Computed values

crystal  theory  Hf-Cl distance to the leaving ligand in the reactant [Å]  total Wiberg-Mayer bond order to the leaving ligand  relaxed force constant of the bond that breaks [N/m]  Bader charge on the leaving ligand in the reactant [e]  electronic dissociation energy to unrelaxed fragments [kJ/mol]
the gas-phase reaction HfCl(OH)3 → Hf(OH)3 + Cl  PBE0-D3(BJ)  2.361  0.91  220  -0.69  535